Computed values

* Ca6RhPt (No. 38): r2SCAN+rVV10 nearest neighbours (Ca–Rh) 2.87 Å, nearest neighbours (Ca–Pt) 2.90 Å
* Zr4Ta2C5 (No. 12): r2SCAN meta-GGA nearest neighbours (Ta–C) 2.15 Å, nearest neighbours (Zr–C) 2.27 Å